{"compound": "the gas-phase dissociation VCl3I⁻ → VCl2I + Cl⁻", "method": "ωB97M-V//ωB97X-D3(BJ)", "remark": "not checked against measurements; unsure, as CCSD(T) disagrees", "D(0 K) [eV]": 3.60}
{"compound": "Co(0001) with 1.2 Cl/nm² on the terrace", "system": "etch step *CoCl + *Cl → CoCl2(g) (the Co is an adatom, and takes Cl from the terrace), 0.84 nm² cell", "method": "transition-state theory on RPBE//r2SCAN+rVV10", "remark": "not checked against measurements; a higher saddle may lie on the way; the products lie above the transition state", "log10 k for crossing the barrier at 25 °C (k in s⁻¹)": 3.6, "log10 k for crossing the barrier at 250 °C (k in s⁻¹)": 7.5, "log10 k for crossing the barrier at 600 °C (k in s⁻¹)": 9.7}
{"compound": "bare W(110)", "system": "tetrakis(ethylmethylamido)hafnium adsorbed on a full inhibitor layer of (dimethylamino)trimethylsilane (bound by SiMe3(NMe2) → SiC5H14N* + ½ H2; 2.0 per nm²), less one molecule per cell,, 1.48 nm² cell, gas at 10 Pa", "method": "transition-state theory on r2SCAN+rVV10", "remark": "not checked against measurements; with estimated vibrations", "log10 of the equilibrium fractional coverage by the intact molecule at 250 °C, ignoring reactions": 0.0}
{"compound": "an O vacancy near the interface of amorphous HfO2 on amorphous InGaZn4O7", "system": "1.0 Å into the amorphous HfO2 from interface 1", "method": "r2SCAN", "remark": "one site in one model; one charge is only metastable; the defect moves or rebonds away from this site; a lower structure may be missing; the same calculation in HSE06 missed its lab check", "+2/0 CTL referenced to the VBM of amorphous InGaZn4O7 [eV]": 2.99}
{"compound": "polar orthorhombic (Pca21) Hf0.5Zr0.5O2 with Ge on 6.25% of the cation sites", "system": "(111) film at -2% biaxial strain, one quasi-random Hf15Zr15Ge2O64 cell, single domain, axis 1 the long one and 3 along the polarization as counted from fluorite", "method": "r2SCAN+rVV10", "remark": "not checked against measurements", "substrate-clamped piezoelectric constant d33,f in the out-of-plane direction [pm/V]": -10.19}
{"compound": "amorphous InGaZnO4", "system": "Zn atom (neighbours O at 1.90, 1.96, 2.02 and 2.14 Å; nearest metal In at 2.82 Å; 1.96 Å from the defect) at an O vacancy (charge +2; the missing O was bonded to 1 In and 3 Zn; nearest metals Zn at 2.0 Å, In at 2.2 Å, Zn at 2.4 Å, Zn at 2.7 Å and Zn at 3.3 Å)", "method": "r2SCAN", "remark": "such values missed their lab check; a learned potential made the glass; includes a lasting rearrangement of the glass", "electric quadrupole interaction constant C_Q(⁶⁷Zn) [MHz]": -22.0, "quadrupole asymmetry parameter η": 0.81}
{"compound": "gaseous HfF(NMe2)⁻", "system": "doublet, anion of: (dimethylamido)fluorohafnium", "method": "ωB97X-D3(BJ)", "Hirshfeld charge on Hf [e]": -0.21, "Hirshfeld charge on F [e]": -0.36, "Hirshfeld (stockholder) charge on the dimethylamido moiety [e]": -0.43, "Hirshfeld spin density on Hf": 0.97, "Hirshfeld spin density on F": 0.00, "spin population (Hirshfeld) on N(CH3)2": 0.03}
{"compound": "distorted cubic TaN(100), bare, with adsorbed SiH3", "system": "coverage 0.65 per nm², reacted: split into SiH (on N and Ta) and 2 × H (on Ta), 2 Si-H bonds opened", "method": "RPBE", "remark": "the same calculation in r2SCAN+rVV10 missed its lab check; the thin slab distorts; the surface is metastable, as it has a lower form; other products may be lower", "energy of reactive adsorption from the gas phase, negative for exothermic adsorption [eV]": -2.67}